RhNi6Cu (P4/mmm)
functional: r2SCAN meta-GGA
magnetic moment: 0.6 μB per atom

Ge3Si (P21/m), under biaxial strain of +2% in the (001) plane, other dimensions fixed
functional: GGA-PBEsol
energy relative to the unstrained cell: 9.641 meV/atom
mean in-plane stress, positive in tension: 3.408 GPa